Computed values

Q: What does PBEsol, Reuss's bound at 300 K give for ScHfCo4 [F-43m]?
A: The Reuss-averaged bulk modulus at 300 K (PBEsol) is 191.8 GPa.

Task: estimate the r2SCAN+rVV10 result for Pb4 Se5 Sr1 [I4/mmm].
Answer: shear modulus 29 GPa and Young modulus 74 GPa

Q: What does r2SCAN+rVV10 give for Ag3 Ba1 [Pmma]?
A: The density is 7.53 g/cm³, the decomposition energy ΔEd (compound minus competing phases) is 44 meV per atom, the cohesive energy (E_coh) is 3.08 eV/atom and the N(EF) is 0.44 per eV per atom.

Q: What does DFT (r2SCAN) give for TaNbMo2 [Fm-3m]?
A: The mean atomic volume is 16.6 Å3/atom.

Q: What does phonons alone in PBEsol, at 300 K give for Cu2 Li1 O3 [Pmmn]?
A: The 300 K mean free path of conduction electrons is 7.9 nm.

Task: estimate the DFT (r2SCAN) result for O6 Rh1 Sb1 Ti1 [P4_2nm].
Answer: density 6.22 g/cm³, decomposition energy ΔEd (compound minus competing phases) 5 meV per atom and cohesive energy (E_coh) 5.27 eV/atom

Q: What does AMSET without the carriers' screening of phonons (r2SCAN's bands fitted to HSE06's, with spin-orbit coupling) give for Hg1 Te2 Zn1 [Pna2_1]?
A: The p-type carrier mobility at 900 K computed with AMSET is 13 cm² V⁻¹ s⁻¹, the p-type PF_max (AMSET, 900 K) is 11.0 μW/(cm K²), the Seebeck coefficient calculated with AMSET at 900 K and a hole concentration of 10¹⁹ cm⁻³ is 413 uV/K, the peak p-type ZT at 900 K with an assumed lattice thermal conductivity is 0.67, the AMSET hole mobility along the second-best axis at 900 K is 14 cm² V⁻¹ s⁻¹ and the hole POP scattering rate at 900 K (undoped crystal) is 194.7 per ps.

Task: estimate the DFT (r2SCAN) result for Dy2 O12 Pb3 Sr1 Ta2 [P2_1].
Answer: density 9.09 g/cm³ and decomposition energy ΔEd (compound minus competing phases) 29 meV per atom